With r2SCAN+rVV10, we obtain for CuPd(110)/MoN-terminated δ-MoN-type MoN(11−20) an ideal work of separation of 3.19 J/m2, a work of adhesion (limited to the metal's work of cohesion) of 3.19 J/m2, a contact angle (CA) of 50.6 degrees and an interfacial separation of 2.11 angstrom. With r2SCAN+rVV10, we obtain for Fm-3m Pd(111) grown on F-43m AgI(111)A, fit 3 a closest atomic contact across the interface of 2.75 angstrom and an interfacial dipole energy of 0.439 eV. With r2SCAN+rVV10, we obtain for CuAu(101)/X1 oxyorthosilicate-type La2SiO5(−101) (remark: this method failed a lab check: a work of adhesion's change between two substrates) an ideal work of separation of 0.850 J/m2, a work of adhesion (limited to the metal's work of cohesion) of 0.850 J/m2 and a contact angle (CA) of 113 degrees. Calculations on P63/mmc Mg(0001) grown on P63cm YInO3(11-20) with r2SCAN+rVV10 (remark: this method failed a lab check: work of separation) yield an ideal work of separation of 1.53 J/m2. Calculations on P6/mmm YCo5(10-10) on R-3 CaPdF6(01-12) with r2SCAN+rVV10 yield a closest atomic contact across the interface of 1.99 angstrom and an interfacial dipole energy of -3.24 eV. With r2SCAN+rVV10, we obtain for P4/mmm NbRu(111) grown on Fdd2 Sr3As4(010) (remark: this method failed a lab check: work of separation) an ideal work of separation of 2.59 J/m2. Calculations on I41/amd YSi2(001) on F-43m CdTe(110) with r2SCAN+rVV10 (remark: this method failed a lab check: work of separation) yield an ideal work of separation of 0.463 J/m2. Calculations on the interface of GaAs with GaP0.875As0.125, (110) orientation, at the in-plane lattice constant of GaAs with HSE06+SOC yield a ΔE_c (GaP0.875As0.125 relative to GaAs) of 0.132 eV, a ΔE_v (GaAs relative to GaP0.875As0.125) of 0.284 eV, a calculated bandgap of GaAs of 1.30 eV and a calculated bandgap of GaP0.875As0.125 of 1.72 eV. With r2SCAN+rVV10, we obtain for I4/mmm In(101) grown on Pm-3m ScPt3(100), fit 2 an ideal work of separation of 3.29 J/m2, a closest atomic contact across the interface of 2.68 angstrom and a contact potential difference of -1.31 eV. Calculations on Fm-3m Ar(110) grown on R3c BaB2O4(11-20) with r2SCAN+rVV10 yield an ideal work of separation of 0.162 J/m2, a closest atomic contact across the interface of 3.18 angstrom and an interfacial dipole energy of -0.0172 eV. Calculations on Fm-3m Pd(100) grown on R3c LiTaO3(11-20) with r2SCAN+rVV10 (remark: this method failed a lab check: work of separation) yield an ideal work of separation of 1.28 J/m2. With r2SCAN+rVV10, we obtain for Fm-3m Al(111) grown on I4/mcm KInTe2(110), fit 2 (remark: this method failed a lab check: work of separation) an ideal work of separation of 0.268 J/m2. Calculations on Im-3m Ta(100) grown on P21 HfZrO4(001) [ferroelectric hafnia (100)] with r2SCAN+rVV10 (remark: this method failed a lab check: work of separation) yield an ideal work of separation of 2.50 J/m2. With r2SCAN+rVV10 with HSE06 band edges, we obtain for the Os(10-10)–monolayer WSSe (S side down) interface (remark: this method failed a lab check: a barrier's change between two contacts, against spectra) an electron Schottky barrier of 0.744 eV and a hole Schottky barrier of 1.19 eV. With r2SCAN+rVV10, we obtain for the Pb(100)–monolayer WSe2 interface a work per unit area to rigidly separate the interface of 0.346 J/m2, an interfacial spacing of 3.43 angstrom, a WF of the contact of 3.98 eV and a vacuum level shift on adding the 2D layer of 0.168 eV. Calculations on the interface of GaSb with Mg0.6875Cd0.3125Se, (110) orientation, at the in-plane lattice constant of GaSb with HSE06+SOC yield a ΔE_v (GaSb relative to Mg0.6875Cd0.3125Se) of 2.09 eV, a calculated bandgap of GaSb of 0.593 eV and a calculated bandgap of Mg0.6875Cd0.3125Se of 2.52 eV. Calculations on ordered CdSe0.25S0.75 [Pmn21, #31] with r²SCAN yield a modulus of elasticity in shear of 16 GPa and a Young's modulus of 45 GPa. With r2SCAN+rVV10 with HSE06 band edges, we obtain for Rh(111)/TiO2(001) (anatase type) an electron Schottky barrier of 0.607 eV. When Rh on TiO2 (rutile) is measured, the Schottky barrier for electrons is 0 eV (n-type, in hydrogen atmosphere). With r2SCAN+rVV10, we obtain for Cmcm Hf3AlN(001) on P-3m1 CaMg2Bi2(0001) a closest atomic contact across the interface of 2.16 angstrom and an interfacial dipole energy of 0.667 eV. With r2SCAN+rVV10 with HSE06 band edges, we obtain for a bilayer with PbI2 on top of GeSe a ΔE_c (PbI2 relative to GeSe) of -1.08 eV. With r2SCAN+rVV10, we obtain for TiN(001)/W-terminated tungsten carbide-type WC(0001) an ideal work of separation of 2.56 J/m2, a work of adhesion (limited to the metal's work of cohesion) of 2.56 J/m2, a contact angle (CA) of 64.1 degrees and an interfacial separation of 2.26 angstrom. With r2SCAN with HSE06 band edges, we obtain for an Er3Si5 contact to GaSb(001) (remark: this method failed a lab check: a barrier's change between two contacts on one III–V crystal; this method failed a lab check: a barrier's change between two nitrides or other such compounds on Si or Ge; 4f levels left out) an electron Schottky barrier of 0.133 eV and a hole Schottky barrier of 0.404 eV. Calculations on a bilayer with GaSe on top of MoTeS with r2SCAN+rVV10 with HSE06 band edges yield a ΔE_c (GaSe relative to MoTeS) of 1.36 eV. Calculations on P6/mmm ScB2(11-20) grown on I41/amd TiO2(112) with r2SCAN+rVV10 yield a closest atomic contact across the interface of 1.46 angstrom and an interfacial dipole energy of -1.51 eV.